Simulation summary

formula, symmetry, system, method, EA [eV]
potassium borohydride (KBH₄), "P4₂/nmc, tetragonal", "(001) slab, slab thickness = 16.3 Å", MS2, 0.59
SnGeO3, P21/c, "sheet, 2 layers", LDA, 3.97
HgSbAs, "P3m1, trigonal", "(11-20) slab, slab thickness = 9.9 Å", BEEF-vdW, 4.13
CuC₄N₂H₄Cl₂, -, "Cu-site Hg in a sheet, 1 out of 4", HSEsol, 3.85